Simulation summary

GdMn2O5 [Pbam] was studied in r²SCAN+U, where its mh* along a equals 4.2 m₀ and its effective mass of holes in the c direction equals 4.5 m₀.

BiPtF₇ [P2₁/c, #14] was studied in r²SCAN, where its shear modulus μ equals 24.4 GPa, its Young's modulus of elasticity equals 62.6 GPa, its Poisson ratio equals 0.28, its D_calc equals 6.69 g/cm^3, its incompressibility K equals 45.5 GPa and its universal anisotropy index (5G_V/GR + KV/KR − 6) equals 2.9.